Calculated properties

At the DFT (r2SCAN) level, Ba$_{2}$LaTaO$_{6}$ (I4/m) shows an atomic volume of 16.2 Å3/atom.